Computed values

Formula & Space group & Functional & Total magnetic moment per atom [Bohr magnetons per atom] \\
\hline
ordered CaHg$_{2.5}$Cd$_{2.5}$O$_{6}$HCl & R3m & HSE06+D3 & 0.00 \\